Hf0.5Zr0.5O2:C (Pca2₁, C on 3.12% of cation sites), zero stress, single Zr16Hf15CO64 SQS, homogeneous polarization switching via Pbcm, O ions crossing the cation planes
functional: r2SCAN+rVV10
remark: not checked against measurements
ferroelectric switching barrier: 206.0 meV per formula unit
ΔE(reversed − initial), same dopant site occupancy: 0.4 meV per formula unit
spontaneous polarization Ps (half the switched charge along c): 69.6 μC cm⁻²

wurtzite AlN containing 16.7 at.% scandium relative to total cations, (0001) film, -3% biaxial strain, one Al40Sc8N48 SQS, lowest-barrier unconstrained switching path found, 48 f.u.
functional: DFT (LDA)
remark: not checked against measurements
ferroelectric switching barrier: 90.2 meV per formula unit

Pca2_1 HfO2:Y with 6.25% Y on the cation sublattice and 1.56% compensating plus 3.12% uncompensated V_O on the O sublattice, unstressed, one Hf30Y2O61 SQS, +P to −P along the lowest unconstrained path located, 32 f.u. switched
functional: DFT-PBEsol
remark: not checked against measurements; an electronic state is unsure; the saddle is unconfirmed; a path that begins at a vacancy wasn't tried
ferroelectric switching barrier: 50.2 meV per formula unit

HfO2:Al (Pca2₁, 6.25% cation-site substitution, 1.56% of O sites vacant for charge balance), (001) film, -1% biaxial strain, one Hf30Al2O63 SQS, lowest-barrier unconstrained switching path found, 32 f.u.
functional: DFT (LDA)
remark: not checked against measurements; the path passes a structure below both polar states
ferroelectric switching barrier: 38.3 meV per formula unit

wurtzite ZnO containing 50 at.% magnesium relative to total cations, zero external stress, single Zn24Mg24O48 SQS cell, concerted ferroelectric switching via layered hexagonal geometry
functional: DFT-r2SCAN
remark: not checked against measurements
ferroelectric switching barrier: 37.6 meV per formula unit
ΔE(reversed − initial), same dopant site occupancy: 0.0 meV per formula unit

Hf0.5Zr0.5O2:Y (Pca2₁, 6.25% cation-site substitution, 1.56% of O sites vacant for charge balance), (111) thin film, in-plane biaxial strain +3%, one Hf15Zr15Y2O63 quasirandom supercell, homogeneous ferroelectric switching along the Pbcm path in which O²⁻ penetrates the cation planes
functional: DFT (LDA)
remark: not checked against measurements
ferroelectric switching barrier: 170.6 meV per formula unit
ΔE(reversed − initial), same dopant site occupancy: -6.6 meV per formula unit
spontaneous polarization Ps (half the switched charge along c): 73.2 μC cm⁻²

Hf0.5Zr0.5O2:Sc (Pca2₁, 6.25% cation-site substitution, 1.56% of O sites vacant for charge balance), (111)-oriented film at -2% epitaxial strain, biaxial, one Hf15Zr15Sc2O63 special quasirandom structure, uniform switching in which polar layers become spacers and vice versa
functional: DFT-PBEsol
remark: not checked against measurements
ferroelectric switching barrier: 48.1 meV per formula unit
ΔE(reversed − initial), same dopant site occupancy: 18.7 meV per formula unit
spontaneous polarization Ps (half the switched charge along c): 55.0 μC cm⁻²

HfO2:Ba (Pca2₁, 6.25% cation-site substitution, 3.12% of O sites vacant for charge balance), zero stress, single Hf30Ba2O62 SQS, homogeneous polarization switching via Pbcm, O ions crossing the cation planes
functional: DFT-r2SCAN
remark: not checked against measurements
ferroelectric switching barrier: 147.6 meV per formula unit
ΔE(reversed − initial), same dopant site occupancy: 0.0 meV per formula unit
spontaneous polarization Ps (half the switched charge along c): 62.9 μC cm⁻²